DFT results

We ran r²SCAN+rVV10 on Cl<sub>7</sub>CsPu<sub>2</sub> [Cmmm] and found that its electron effective mass along b is 3.4 m_0 and its electron effective mass along [100] is 8.6 m_0.

When ClHOTl<sub>2</sub> [P2<sub>1</sub>/m] is calculated with r²SCAN+rVV10, the electron effective mass along b is 0.24 m_0, the conduction-band effective mass along the [10−1] axis is 0.39 m_0 and the electron mass 16° off the [101] direction is 0.54 m_0.

We ran r²SCAN+rVV10 on LiSrInAs2 [C2/m] and found that its electron effective mass along b is 0.088 m_0, its effective electron mass at 3° to the a direction is 0.13 m_0 and its electron mass 3° off the ab-plane normal is 0.19 m_0.

When Br<sub>4</sub>Cl<sub>2</sub>Zr<sub>3</sub> [P3m1] is calculated with r²SCAN+rVV10, the electron eff. mass (ab plane) is 0.72 m_0 and the electron effective mass along [001] is 0.84 m_0.

We ran r²SCAN+rVV10 on Ca<sub>2</sub>P<sub>2</sub>Se<sub>6</sub> [R-3] and found that its electron eff. mass (ab plane) is 0.62 m_0 and its electron effective mass along [001] is 16 m_0.

We ran r²SCAN+rVV10 on BaFLaSe<sub>2</sub> [P4/nmm] and found that its electron eff. mass (ab plane) is 0.31 m_0.

We ran r²SCAN+rVV10 on BaBiBSe4 [C2/m] and found that its electron effective mass along b is 0.20 m_0, its electron mass 4° off the [10−1] direction is 7.1 m_0 and its electron mass 28° off the ab-plane normal is 15 m_0.

When Br<sub>6</sub>In<sub>2</sub>K<sub>3</sub>Tl [C2/m] is calculated with r²SCAN+rVV10, the electron mass 19° off the [10−1] direction is 0.66 m_0 and the m<sub>e</sub>* perpendicular to that axis is 0.38 m_0.

We ran r²SCAN+rVV10 on Ca5Sb2As2 [Cmce] and found that its electron effective mass along [001] is 0.38 m_0, its electron effective mass along b is 0.53 m_0 and its electron effective mass along [100] is 22 m_0.

We ran DFT (r2SCAN) on RaAg2GeS4 [I-42m] and found that its electron eff. mass (ab plane) is 0.21 m_0 and its electron effective mass along [001] is 0.29 m_0.

We ran r²SCAN+rVV10 on Cl<sub>4</sub>NaU [C2/m] and found that its electron effective mass along [100] is 0.90 m_0 and its electron effective mass along b is 1.2 m_0.

We ran DFT (r2SCAN) on O<sub>5</sub>SeZr [C2/c] and found that its CB effective mass m<sub>e</sub>* at 6° from the a* direction is 0.47 m_0, its electron effective mass along b is 1.1 m_0 and its electron mass 6° off the c-axis is 2.6 m_0.

When KLa(NH2)4 [C2/c] is calculated with DFT (r2SCAN), the electron effective mass along b is 0.49 m_0, the effective electron mass at 7° to the a direction is 0.53 m_0 and the electron mass 7° off the ab-plane normal is 0.55 m_0.

When CrO<sub>4</sub>V [P2<sub>1</sub>] is calculated with r²SCAN+U, the electron effective mass along b is 2.5 m_0, the electron mass 19° off the c-axis is 3.3 m_0 and the CB effective mass m<sub>e</sub>* at 19° from the a* direction is 6.7 m_0.

When Br<sub>6</sub>Ti<sub>2</sub>Tl [C2/m] is calculated with r²SCAN+U+rVV10, the CB effective mass m<sub>e</sub>* at 3° from the a* direction is 2.5 m_0, the electron effective mass along b is 2.8 m_0 and the electron mass 3° off the c-axis is 24 m_0.

When As<sub>2</sub>Ba<sub>4</sub>O [Cmce] is calculated with r²SCAN+rVV10, the electron effective mass along [100] is 0.26 m_0, the electron effective mass along [001] is 0.27 m_0 and the electron effective mass along b is 1.2 m_0.

When H<sub>14</sub>NaO<sub>24</sub>P<sub>8</sub>Sc<sub>3</sub> [P-1] is calculated with DFT (r2SCAN), the electron mass 9° off the [111] direction is 23 m_0.

We ran DFT (r2SCAN) on CaGd2S2F4 [I4/mmm] and found that its electron eff. mass (ab plane) is 0.45 m_0 and its electron effective mass along [001] is 2.7 m_0.

When Na3Ag3CuCl8 [C2/m] is calculated with DFT (r2SCAN), the electron mass 18° off the c-axis is 41 m_0.

We ran r²SCAN+rVV10 on GaI<sub>4</sub>Li [P2<sub>1</sub>/c] and found that its electron effective mass perpendicular to the bc plane is 1.1 m_0, its electron effective mass along b is 1.5 m_0 and its electron effective mass along [001] is 2.0 m_0.

We ran r²SCAN+rVV10 on CsDyS<sub>2</sub> [R-3m] and found that its electron eff. mass (ab plane) is 0.43 m_0 and its electron effective mass along [001] is 0.56 m_0.

We ran r²SCAN+rVV10 on Tl2ScSbTe4 [P2/m] and found that its electron mass 8° off the [101] direction is 0.18 m_0, its electron effective mass along b is 0.31 m_0 and its electron mass 14° off the [10−1] direction is 0.90 m_0.

When Sm2Mo4O15 [P-1] is calculated with DFT (r2SCAN), the electron mass 8° off the c-axis is 12 m_0 and the CB effective mass m<sub>e</sub>* at 17° from the a* direction is 23 m_0.

When ScAlV2O6 [P1] is calculated with r²SCAN+U, the electron mass 21° off the [101] direction is 6.2 m_0, the electron mass 21° off the [11−1] direction is 8.1 m_0 and the electron mass 16° off the [1−1−1] direction is 12 m_0.